DFT results

Within r2SCAN+rVV10, NbCuCs$_2$Te$_4$ (space group Fddd) is found to have a volume of 39 Å³ per atom.
caesium pyrosulfate (Cs$_2$S$_2$O$_7$) (space group C2/c) was studied in r²SCAN, where its electron mass (at 2° from [101]) equals 0.43 m_e, its electron mass (along b) equals 0.58 m_e and its electron mass (at 27° from [10−1]) equals 0.62 m_e.
AgZrSc (space group C2/m) was studied in r²SCAN, where its interband ε2 (3 eV) equals 13 and its interband ε2 (5 eV) equals 4.9.
Co$_3$MoHf$_2$ (space group P6$_3$/mmc) was studied in r²SCAN, where its states at Fermi level with spin-orbit coupling equals 0.58 per eV per atom.
Ba8P3NCl4 (space group R-3m) was studied in r2SCAN+rVV10, where its nearest neighbours (Ba–N) equals 2.91 Å, its nearest neighbours (Ba–P) equals 3.11 Å and its nearest neighbours (Ba–Cl) equals 3.32 Å.
PtSr$_4$ (space group Pm$\bar{3}$m) was studied in r²SCAN, where its states at the Fermi level per eV per atom of its element (Sr 4d) equals 0.63 and its states at the Fermi level per eV per atom of its element (Pt 5d) equals 0.070.
Within r²SCAN, CrCoSe$_3$ (space group Cmc2$_1$) is found to have a states at the Fermi level of 0.38 per eV per atom.
AlAu$_2$Mg$_3$Y$_3$ (space group P$\bar{6}$2m) was studied in r²SCAN, where its width of hyperbolic range equals 0.00 eV and its mean interband ε2 from 800 to 2500 nm equals 35.
Within r²SCAN, Ti2RhPt6 (space group C2/m) is found to have a states at the Fermi level of 0.72 per eV per atom.
B$_2$CS (space group I$\bar{4}$2d) was studied in r²SCAN, where its distance to the next valence band equals 0.00 eV.
Within r2SCAN+rVV10, Pa6NCl15 (space group Im-3m) is found to have an electron effective mass of 4.90 electron masses.
Tl$_2$Sc$_2$Gd$_2$O (space group I4/mmm) was studied in r²SCAN, where its electrons per atom (filled shells, Gd 5d) equals 1.9, its band centre from the Fermi level (filled shells, Gd 5d) equals -2.08 eV, its electrons per atom (filled shells, Gd 4f) equals 7.0, its band centre from the Fermi level (filled shells, Gd 4f) equals -5.84 eV, its electrons per atom (filled shells, Sc 3d) equals 1.7 and its band centre from the Fermi level (filled shells, Sc 3d) equals -2.37 eV.
Within r²SCAN, Ag$_4$Cu$_2$La$_3$ (space group C2/m) is found to have a states at the Fermi level of 0.66 per eV per atom.
LaTlOSe (space group C2/m) was studied in r2SCAN+rVV10, where its electrons per atom (filled shells, La 4f) equals 0.2, its band centre from the valence band top (filled shells, La 4f) equals -2.32 eV, its electrons per atom (filled shells, O 2p) equals 4.6, its band centre from the valence band top (filled shells, O 2p) equals -2.99 eV, its electrons per atom (filled shells, Se 4p) equals 4.6 and its band centre from the valence band top (filled shells, Se 4p) equals -1.41 eV.
ordered K$_{0.5}$Na$_{0.5}$BCl$_4$ (space group R$\bar{3}$) was studied in r2SCAN+rVV10, where its nearest neighbours (B–Cl) equals 1.85 Å, its nearest neighbours (Na–Cl) equals 2.82 Å and its nearest neighbours (K–Cl) equals 3.36 Å.
Al$_3$ZnSr$_2$ (space group Pmm2) was studied in r²SCAN, where its interband ε2 (3 eV) equals 13 and its interband ε2 (5 eV) equals 4.1.